Computed values

At the PET-OMAD-S (machine-learned potential) level, monoclinic SnSi$_{5}$Ge$_{6}$ [Cm, monoclinic] shows a lowest q = 0 optical phonon frequency ν$_{opt}$ (minus sign if imaginary) of 46.11 cm-1.
At the MEAM (force field) level, rock-salt TiN ((001) in-plane biaxial strain of +1.2%) shows a lowest q = 0 optical phonon frequency ν$_{opt}$ (minus sign if imaginary) of 424.1 cm-1.